crystal & symmetry & case & theory & result \\
\hline
PtHf$_6$Se$_2$ & #189 & (10$\bar{1}$0)-oriented surface, slab thickness = 19.2 Å & DFT (PBEsol) & surface formation energy 1.4 J/m^2 \\
CrRaS$_2$ & #129 & - & DFT (r2SCAN) & average DOS within approximately ±0.4 eV of the Fermi level 0.173 states/eV per atom; spin polarization near the Fermi level 98.09 %; max. atomic spin moment m$_s$ 3.656 μB \\
Ti2Pt2GaSb & I-42d & V substituting for Ti, 1 in 8 & DFT (r2SCAN) & cell length a 6.082 Å; length of lattice vector c 12.14 Å; average distance from the impurity site to the 10 nearest atoms 2.873 Å; atomic volume change ΔΩ/Ω$_0$ -0.203 % \\
Bi$_2$NiAu & #164 & - & PBEsol+DMFT & long-time d-shell moment in the paramagnet (maximum over sites) 0.043 μB; largest instantaneous d-electron local moment 0.952 μB; quasi-particle mass in units of the bare band mass 1.146 \\
Mo$_6$W$_3$NbTa$_2$ & #71 & (001)-oriented surface, slab thickness = 6.7 Å & HSEsol & calculated band gap E$_g$ 0.0 eV \\
manganese ditelluride & #63 & neutral Mn-site vacancy, 24-atom supercell, Te-rich conditions & r2SCAN+rVV10 & defect formation enthalpy ΔH$_f$ 0.5 eV \\
AlB2-type chromium diboride & - & Sn substituting for Cr, 5.56% Sn-doped & PBEsol+DMFT & long-time d-shell moment in the paramagnet (maximum over sites) 1.278 μB; largest instantaneous d-electron local moment 2.260 μB \\
Mg$_4$TeS$_3$ & #38 & - & DD-r2SCANH & calculated band gap E$_g$ 3.9 eV \\
WSeTe & #59 & - & hybrid DFT (HSE06) & calculated band gap E$_g$ 1.3 eV \\
β-K2SO4-type barium orthosilicate & - & Ge substituting for Si, 1 out of 4 & r2SCAN+rVV10 & energy of substitution 3.9 eV \\
SnNiSc & #62 & (100)-oriented surface, slab thickness = 6.6 Å & HSE12 & average DOS within approximately ±0.2 eV of the Fermi level 0.332 states/eV per atom \\
zinc selenide & #160 & neutral Zn-site vacancy (site 2 of 4), 32-atom supercell, Se-rich conditions & PET-OMat-S (machine-learned potential) & defect formation enthalpy ΔH$_f$ 1.6 eV \\
InTa$_3$ & #123 & (110)-oriented surface, slab thickness = 9.6 Å & PET-OMat-S (machine-learned potential) & surface formation energy 1.8 J/m^2 \\
LiTcF6 & Fm-3m & neutral Tc vacancy, 32-atom cell, from the pure elements & SevenNet-l3i5 (machine-learned potential) & defect formation enthalpy ΔH$_f$ 16.2 eV \\
Ta2CSb2 & R-3m & sheet, 2 layers & r2SCAN+D3(BJ) & mean nearest-neighbor separation 2.500 Å; thickness excluding van der Waals radii 17.64 Å; mean interlayer distance 10.72 Å \\
magnesium acetylide & #136 & Rh substituting for Mg, 1 out of 16 & DFT (PBEsol) & calculated largest gap near E$_F$ 0.653 eV; calculated HOMO-LUMO energy gap ΔE$_{HL}$ 0.653 eV \\